compound & case & functional & remark & result \\
\hline
the gas-phase protolysis MoO2(NH2)Br + NH3 → MoO2(NH2)2 + HBr & - & ωB97M-V//ωB97X-D3(BJ) & this method missed its lab check on transition metals' reaction enthalpies & Δ_rH(298 K) 61.9 kJ mol⁻¹; ΔG_r at 1 bar and 100 °C 63.9 kJ mol⁻¹; ΔG_r at 1 bar and 200 °C 64.1 kJ mol⁻¹; ΔG_r at 1 bar and 300 °C 64.0 kJ mol⁻¹; ΔG_r at 1 bar and 400 °C 63.7 kJ mol⁻¹ \\
gas-phase reaction WOClI3 + HI → WOI4 + HCl & - & PBE0-D3(BJ)//ωB97X-D3(BJ) & the same calculation in ωB97M-V missed its lab check on transition metals' reaction enthalpies & Δ_rH(298 K) 2.9 kJ mol⁻¹ \\
the gas-phase abstraction NiCl2 + GeH3 → NiCl + GeH3Cl & - & r2SCAN-D4//ωB97X-D3(BJ) & the same calculation in ωB97M-V missed its lab check on transition metals' reaction enthalpies & Δ_rH(298 K) 0.5 kJ mol⁻¹ \\
the gas-phase protolysis Rh(EtCp)(CO)2 + CH3SH → Rh(CH3S)(CO)2 + EtCpH & EtCpH: 1-ethylcyclopentadiene & ωB97M-V//ωB97X-D3(BJ) & this method missed its lab check on transition metals' reaction enthalpies & Δ_rH(298 K) 104.9 kJ mol⁻¹; ΔG_r at 1 bar and 100 °C 101.1 kJ mol⁻¹; ΔG_r at 1 bar and 200 °C 99.9 kJ mol⁻¹; ΔG_r at 1 bar and 300 °C 98.7 kJ mol⁻¹; ΔG_r at 1 bar and 400 °C 97.6 kJ mol⁻¹ \\
gas-phase ligand exchange Pt(CH3)3Cp + GeH4 → PtH(CH3)2Cp + GeH3CH3 & - & r2SCAN-D4//ωB97X-D3(BJ) & not checked against measurements & Δ_rH(298 K) -39.6 kJ mol⁻¹ \\
metathesis reaction SiHI2CH3 + Al(CH3)3 → SiI2(CH3)2 + AlH(CH3)2 in the gas phase & - & r2SCAN-D4//ωB97X-D3(BJ) & not checked against measurements & Δ_rH(298 K) -10.6 kJ mol⁻¹ \\
gas-phase reaction WOF4 + H2O2 → WO(OOH)F3 + HF & - & PBE0-D3(BJ)//ωB97X-D3(BJ) & the same calculation in ωB97M-V missed its lab check on transition metals' reaction enthalpies & Δ_rH(298 K) 13.1 kJ mol⁻¹ \\
metathesis reaction Hf(CH3)3F + Al(CH3)3 → Hf(CH3)4 + Al(CH3)2F in the gas phase & - & CCSD(T)//ωB97X-D3(BJ) & not checked against measurements & Δ_rH(298 K) 37.5 kJ mol⁻¹ \\
the gas-phase abstraction SiH2Cl2 + GeH3 → SiH2Cl + GeH3Cl & - & CCSD(T)//ωB97X-D3(BJ) & - & Δ_rH(298 K) 54.1 kJ mol⁻¹ \\
the gas-phase oxidative addition RuCl2(CO)2 + CH3OH → RuH(CH3O)Cl2(CO)2 & - & ωB97M-V//ωB97X-D3(BJ) & this method missed its lab check on transition metals' reaction enthalpies & Δ_rH(298 K) 91.8 kJ mol⁻¹; ΔG_r at 1 bar and 100 °C 154.0 kJ mol⁻¹; ΔG_r at 1 bar and 200 °C 170.5 kJ mol⁻¹; ΔG_r at 1 bar and 300 °C 186.8 kJ mol⁻¹; ΔG_r at 1 bar and 400 °C 202.8 kJ mol⁻¹ \\
gas-phase protolysis MoH2(EtCp)2 + N2H4 → MoH(NH2NH)(EtCp)2 + H2 & - & PW6B95-D3(BJ)//ωB97X-D3(BJ) & the same calculation in ωB97M-V missed its lab check on transition metals' reaction enthalpies & Δ_rH(298 K) 37.7 kJ mol⁻¹ \\
gas-phase ligand exchange Hf(N(CH3)2)4 + Al(CH3)2Cl → Hf(N(CH3)2)3Cl + Al(N(CH3)2)(CH3)2 & - & PW6B95-D3(BJ)//ωB97X-D3(BJ) & not checked against measurements & Δ_rH(298 K) -44.0 kJ mol⁻¹ \\
metathesis reaction MoO2(C2H5)Br + Zn(C2H5)2 → MoO2(C2H5)2 + Zn(C2H5)Br in the gas phase & - & PW6B95-D3(BJ)//ωB97X-D3(BJ) & not checked against measurements & Δ_rH(298 K) -38.1 kJ mol⁻¹ \\
metathesis reaction Ta(CH3)3Cl2 + GeH4 → TaH(CH3)3Cl + GeH3Cl in the gas phase & - & r2SCAN-D4//ωB97X-D3(BJ) & not checked against measurements & Δ_rH(298 K) 122.5 kJ mol⁻¹ \\
gas-phase protolysis PtH2(MeCp)(CH3) + H2 → PtH3(MeCp) + CH4 & - & PBE0-D3(BJ)//ωB97X-D3(BJ) & the same calculation in ωB97M-V missed its lab check on transition metals' reaction enthalpies & Δ_rH(298 K) -81.6 kJ mol⁻¹ \\
gas-phase reaction Co(acac)2 + CH3 → Co(CH3C(O)CHC(CH2)O)(acac) + CH4 & acac: acetylacetonate & PBE0-D3(BJ)//ωB97X-D3(BJ) & the same calculation in ωB97M-V missed its lab check on transition metals' reaction enthalpies & Δ_rH(298 K) -48.9 kJ mol⁻¹ \\
metathesis reaction TiBr4 + Ga(CH3)3 → Ti(CH3)Br3 + Ga(CH3)2Br in the gas phase & - & CCSD(T)//ωB97X-D3(BJ) & not checked against measurements & Δ_rH(298 K) 5.5 kJ mol⁻¹ \\
gas-phase reaction Al(CH3O)(CH3)2 + CH3OH → Al(CH3O)2(CH3) + CH4 & - & PBE0-D3(BJ)//ωB97X-D3(BJ) & - & Δ_rH(298 K) -131.9 kJ mol⁻¹ \\
gas-phase reaction Mo(cyclo[CH2CHCHCHCHCHCH])(CO)2 + Si(OH)(OSiH3)3 → MoH(OSi(OSiH3)3)(cyclo[CH2CHCHCHCHCHCH])(CO)2 & second reactant: a molecular model of a lone silanol; surface modeled: silica & PW6B95-D3(BJ)//ωB97X-D3(BJ) & not checked against measurements; the path may end in a higher isomer of the product & Δ_rH(298 K) -83.0 kJ mol⁻¹ \\
the gas-phase protolysis TaI5 + PH3 → Ta(PH2)I4 + HI & - & PBE0-D3(BJ)//ωB97X-D3(BJ) & the same calculation in ωB97M-V missed its lab check on transition metals' reaction enthalpies & Δ_rH(298 K) 61.0 kJ mol⁻¹ \\
the gas-phase reaction CH2CCHNCH2 → CH2NCHCCH + H & - & ωB97M(2)//PBE0-D3(BJ) & not checked against measurements & Δ_rH(298 K) 351.8 kJ mol⁻¹ \\
formation of RuHCl2I(CO)2 from RuCl2(CO)2 and HI by gas-phase oxidative addition & - & CCSD(T)//ωB97X-D3(BJ) & the same calculation in ωB97M-V missed its lab check on transition metals' reaction enthalpies & Δ_rH(298 K) -7.9 kJ mol⁻¹ \\
MoOF4 + Si2Cl6 → MoO(SiCl3)F3 + SiCl3F (silylation, gas phase) & - & ωB97M-V//ωB97X-D3(BJ) & not checked against measurements & Δ_rH(298 K) -54.3 kJ mol⁻¹; ΔG_r at 1 bar and 100 °C -61.3 kJ mol⁻¹; ΔG_r at 1 bar and 200 °C -63.6 kJ mol⁻¹; ΔG_r at 1 bar and 300 °C -65.9 kJ mol⁻¹; ΔG_r at 1 bar and 400 °C -68.2 kJ mol⁻¹ \\
the gas-phase ligand exchange ReF6 + Al(CH3)2Cl → ReClF5 + Al(CH3)2F & - & ωB97M-V//ωB97X-D3(BJ) & not checked against measurements; strong spin-orbit coupling is left out & Δ_rH(298 K) -11.1 kJ mol⁻¹; ΔG_r at 1 bar and 100 °C -15.2 kJ mol⁻¹; ΔG_r at 1 bar and 200 °C -16.1 kJ mol⁻¹; ΔG_r at 1 bar and 300 °C -17.0 kJ mol⁻¹; ΔG_r at 1 bar and 400 °C -17.8 kJ mol⁻¹ \\